Calculated properties

| crystal | space group | functional | remark | result |
|---|---|---|---|---|
| BaNd2CuO5 | No. 127 | r²SCAN | 4f levels left out; 4f moments left out | pressure derivative of the band gap 5.5 meV/GPa; calculated dE_g/d ln V -0.73 eV; d ln μ/d ln V of the magnetic moment μ 0.10; bulk modulus 134 GPa |
| trigonal RhMnAgCl$_6$ | P$\bar{3}$1c, trigonal | r2SCAN+U | - | electron DOS effective mass 7.4 m₀; effective density of states for electrons at T = 300 K 5e+20 cm^-3; energy separation to the next conduction band of the same spin 0.01 eV; effective mass (holes) 2.6 m₀; valence-band density-of-states effective mass 4.2 m₀; valence band effective density of states N$_v$ at 300 K 2.2e+20 cm^-3 |
| tetragonal MnTbSi | P4/nmm, tetragonal | r²SCAN | - | enthalpy of formation -0.67 eV/atom |
| tetragonal AuNb$_{14}$Ta | P4/mmm, tetragonal | r²SCAN | - | Ta 5d orbital occupancy per atom 3.9; centroid of the occupied Ta 5d PDOS (E$_F$ = 0) -1.75 eV; Nb 4d orbital occupancy per atom 4.2; centroid of the occupied Nb 4d PDOS (E$_F$ = 0) -1.72 eV; Au 5d orbital occupancy per atom 9.4; centroid of the occupied Au 5d PDOS (E$_F$ = 0) -5.58 eV |
| Hf3TiFe4 | P4/mmm | r²SCAN | - | modulus of elasticity in shear 92.2 GPa; Young's modulus (Y) 234 GPa; lateral contraction ratio ν 0.27; ρ 11.4 g/cm^3; bulk modulus 167 GPa; elastic anisotropy (universal index) 0.37 |
| Hf2VGa2 | P4/mbm | r²SCAN | - | maximum spin moment within an atomic sphere 2.17 μB; energy of the lowest competing magnetic order relative to the lowest altermagnetic order -123 meV per magnetic atom |
| Sr3TeS2 | Immm | r2SCAN+rVV10 | - | bulk modulus 46 GPa |
| cubic Ga$_{16}$Ru$_7$Sc$_6$ | Fm$\bar{3}$m, cubic | r²SCAN | - | mean net atomic charge of Sc from Bader analysis 1.51 e; mean net atomic charge of Ru from Bader analysis -1.17 e; mean net atomic charge of Ga from Bader analysis -0.05 e |